Calculated properties

| compound | system | functional | remark | saddle-point energy with respect to the gaseous reactant [eV] |
|---|---|---|---|---|
| reaction Al(CH3)2(Cp)* → Al(CH3)2* + (Cp)* on Al/Co-terminated CoAl(110) | - | RPBE//rev-vdW-DF2 | a lower path, on which other bonds change too, may exist; further bonds break past the saddle | 0.31 |
| the reaction Al(CH3)I2* → Al(CH3)I* + I* on Mo(110) | - | rev-vdW-DF2 | this method missed its lab check; the path may not begin at the reactant's pose | -0.92 |
| decomposition of chemisorbed HI into hydrogen and iodine adatoms on Ru(0001) pre-covered with 5.9 iodine atoms per nm² | slab cell with a surface area of 1.02 nm² | optB88-vdW//rev-vdW-DF2 | the same calculation in rev-vdW-DF2 missed its lab check on clean surfaces' barriers; any barrier to entering the layer is left out; the saddle is mainly another motion than the bond's breaking | -0.54 |
| reaction Al(CH3CH(CH2)CH3)3* → Al(CH3CH(CH2)CH3)2* + CH3CH(CH2)CH3* on Al-terminated θ-CuAl2(001) precovered with 1.1 acac per nm² | 1.83 nm² cell, acac: acetylacetonate | optB88-vdW//rev-vdW-DF2 | the same calculation in rev-vdW-DF2 missed its lab check on clean surfaces' barriers; the barrier may be too high, as the path starts above the reactants' lowest state; the layer rearranges into a higher form than its reference, and a lower one may exist | -1.30 |
| reaction Ir(EtCp)(cod)* → Ir(cod)* + (EtCp)* on Ir(111) precovered with 3.7 NH per nm² | 1.61 nm² cell, cod: 1,5-cyclooctadiene | optB88-vdW//rev-vdW-DF2 | the same calculation in rev-vdW-DF2 missed its lab check on clean surfaces' barriers; the search may have missed a lower arrangement of the layer; any barrier to entering the layer is left out; the saddle is mainly another motion than the bond's breaking | 0.04 |
| cleavage of iodine from surface-bound MoOI₄, with MoOI₃ and I both staying adsorbed, on tetragonal MoSi₂(112) terminated by silicon | - | optB88-vdW//rev-vdW-DF2 | the same calculation in rev-vdW-DF2 missed its lab check | -4.00 |
| the reaction SiClF3* → SiF3* + Cl* on Si-terminated Mo3Si(110) | - | RPBE//rev-vdW-DF2 | - | 0.86 |
| the reaction SiF3I* → SiF3* + I* on Ni/Si-terminated NiSi(111) | - | RPBE//rev-vdW-DF2 | - | 0.65 |
| the reaction SiH2Cl2* → SiH2Cl* + Cl* on Si-terminated C54-TiSi2(111) precovered with 10.3 Cl per nm² | 1.36 nm² cell | rev-vdW-DF2 | this method missed its lab check on clean surfaces' barriers; the layer has a lower arrangement that the search missed; the surface itself rearranges; counts from the reactant's rearranged layer; may include a further rebuilding of the surface; only an estimate, as no saddle converged | 2.74 |
| the reaction SiBrI3* → SiBrI2* + I* on Si-terminated tetragonal WSi2(112) | - | RPBE//rev-vdW-DF2 | - | -0.78 |
| CH₂F₂(ads) → CHF₂(ads) + H(ads) on the Rh(111) surface | - | RPBE//rev-vdW-DF2 | - | 1.04 |
| dissociation of adsorbed AlH(CH₃)₂ into adsorbed Al(CH₃)₂ and H on the Al/Rh-terminated RhAl(110) surface | - | optB88-vdW//rev-vdW-DF2 | the same calculation in rev-vdW-DF2 missed its lab check; the top lies below the separated reactants or products | -2.30 |
| the reaction SiH(CH3)3* → SiH(CH3)2* + CH3* on Ni(111) | - | RPBE//rev-vdW-DF2 | it probably has a faster way to split | 2.11 |
| surface reaction SiH₃OC(CH₃)(CHC(CH₃)(O))(ads) → SiH₂OC(CH₃)(CHC(CH₃)(O))(ads) + H(ads) on CsCl-type RuSi(110) with Ru/Si termination | - | optB88-vdW//rev-vdW-DF2 | the same calculation in rev-vdW-DF2 missed its lab check; it probably has a faster way to split | -1.79 |
| reaction Zn(Me-amd)(C2H5)* → Zn(Me-amd)* + C2H5* on Cu(111) | Me-amd: N,N'-dimethylacetamidinate | optB88-vdW//rev-vdW-DF2 | the same calculation in rev-vdW-DF2 missed its lab check; only an estimate, as no saddle converged; a reactant or product has no intact minimum | -1.10 |